Simulation summary

Crystal & Symmetry & Theory & Remark & CBM effective mass [m₀] \\
\hline
Y3Sc2Ga2N7 & R-3m & EV93 & - & 0.36 \\
SbInSe3 & R3c & EV93 & - & 1.29 \\
NaNbS$_3$ & R$\bar{3}$, No. 148 & hybrid DFT (HSE06) & - & 0.85 \\
AlB$_4$N$_5$ & Imm2, No. 44 & OFR2 & doubtful & 0.40 \\
Na$_2$SrSiO$_4$ & I$\bar{4}$2m, No. 121 & OFR2 & - & 0.42 \\
InGaB$_3$N$_5$ & Cm, No. 8 & r²SCAN+SOC & doubtful & 0.55 \\
Ga2Al3As4P & R3m & DFT (r2SCAN) & - & 0.35 \\
Pb$_5$SSe$_4$ & C2/m, No. 12 & DFT (r2SCAN) & doubtful & 0.15 \\
AgTlGeBr$_6$ & P312, No. 149 & hybrid DFT (HSE06) & - & 0.98 \\
Mg$_3$Zn$_3$HfO$_8$ & C2/m, No. 12 & SOGGA & - & 0.26 \\
PbZn$_3$S$_2$Se$_2$ & Cmm2, No. 35 & DFT (r2SCAN) & - & 0.30 \\
AlPGeS & P3m1, No. 156 & r²SCAN+D3(BJ) & - & 0.49 \\
Sr$_3$Ga$_3$Ge$_2$SbO$_{14}$ & P321, No. 150 & DFT (r2SCAN) & - & 0.39 \\
MgCd$_4$S$_2$Se$_3$ & R3m, No. 160 & DFT (r2SCAN) & - & 0.14 \\
MgZn$_4$S$_5$ & I$\bar{4}$m2, No. 119 & hybrid DFT (HSE06) & - & 0.21 \\
Pb$_2$TiHfO$_6$ & P4mm, No. 99 & DFT-PBEsol & doubtful & 0.81 \\
LuAlNb$_2$O$_8$ & Cm, No. 8 & DFT-PBEsol & - & 1.22 \\
PNO2Cl6 & C2/m & optB88-vdW & doubtful & 5.99 \\
Ag$_2$PbSnCl$_6$ & R3, No. 146 & hybrid DFT (HSE06) & - & 0.88 \\
ZnCN2 & R-3m & SCAN+rVV10 & - & 0.67 \\
Sn$_2$PtSe$_6$ & P$\bar{3}$1m, No. 162 & GLLB-SC & - & 0.50 \\
Mg3NCl2I & Pm & DFT (LDA) & - & 0.29 \\
FrScSe$_2$ & P6$_3$/mmc, No. 194 & r²SCAN+D3(BJ) & - & 0.56 \\
Cs2KI3 & P-3m1 & DFT (LDA) & - & 0.30 \\